formula  case  theory  remark  result
a-In–Ga–Zn–O with cation ratio In:Ga:Zn = 5:1:6  metal with a share of the trapped electrons at an O vacancy holding one H (charge -1; with two electrons trapped on metals)  LAK ΔSCF on r²SCAN geometries  not checked against measurements; a learned potential made the glass; most sites may ionize in a larger cell; some sites aren't minima in HSE06; some sites include a lasting rearrangement of the glass; most sites are probably less stable than at charge +1  scatter (1σ) of the core-level In 3d binding-energy shift (over 29 sites where that is In) 0.28 eV
amorphous indium-gallium oxide (1:2 In:Ga)  metal atom (of those within 4 Å) whose 1s level changes most at interstitial H (charge +1)  HSE06 ΔSCF on r²SCAN geometries  not checked against measurements; a learned potential made the glass; some sites aren't minima in HSE06; some sites include a lasting rearrangement of the glass  scatter (1σ) of the core-level In 3d binding-energy shift (over 11 sites where that is In) 0.28 eV